When InGa₃Al₂P₂As₄ (space group P1) (+2% uniaxial strain parallel to [100]) is calculated with DFT-PBEsol, the lattice constant a is 7.065 Å, the lattice constant b is 6.939 Å, the lattice constant c is 6.905 Å, the density is 4.470 g/cm³, the mean distance to the nearest neighbour is 2.415 Å and the shortest distance from As to its first shell of neighbours is 2.434 Å.